Computed values

the aqueous cleavage of the Si-O bond of Si(OH)2-O in the ring Si(OH)2O(SiH2O)3 (a cluster model of SiO2) by acid hydrolysis with H3O⁺, 3 further explicit waters, etchant at 1 mol/L, associative path by LC-ωPBE-D3(BJ)/SMD//B3LYP-D4 (remark: this method missed its lab check; the change with temperature is unreliable; probably too high, as the hydronium must stay beside the bond) => log10 of the reaction rate per bond in 1/s from the Eyring equation at 80 °C with 1 M etchant -1.9, log10 of the reaction rate per bond in 1/s from the Eyring equation at 160 °C with 1 M etchant -1.2
HF2⁻-mediated Si–O bond scission in aqueous Si(CH3)3-OSi(OH)3 (a molecular model of a silylated oxide or low-dielectric-constant film), extra explicit waters: 3, etchant: 1 M, mechanism: associative by PBE0-D3(BJ)/SMD//B3LYP-D4 (remark: this method missed its lab check; the change with temperature is unreliable) => log10 of the reaction rate per bond in 1/s from the Eyring equation at 80 °C with 1 M etchant -2.3
aqueous oxidation of the Si-B bond of SiH2(OH)-BH3⁻ (a cluster model of boron-doped silicon) by H2O2, 3 additional explicit water molecules, 1 M etchant, single-step oxidation by r2SCAN-D4/SMD//B3LYP-D4 (remark: this method missed its lab check; the change with temperature is unreliable; B3LYP-D4 and ωB97M-V disagree, so the saddle may be misplaced) => log10 of the reaction rate per bond in 1/s from the Eyring equation at 80 °C with 1 M etchant 0.1
reaction of HF with ScF2(H2O)–OSc(OH)2(H2O) (model compound for Sc2O3) that cleaves the Sc–O linkage in aqueous solution, extra explicit waters: 3, etchant: 1 M, path: new group binds to the metal first by r2SCAN-D4/SMD//B3LYP-D4 (remark: this method missed its lab check; the change with temperature is unreliable; rough, as its top isn't a saddle; the metal has fewer neighbors than in many solids, so may react far more easily than its film; the metal may hold too few waters; ωB97M-V's barriers on metals are below measured ones; forms with a further bridge, which can be much lower, were left out) => log10 of the reaction rate per bond in 1/s from the Eyring equation at 80 °C with 1 M etchant 6.2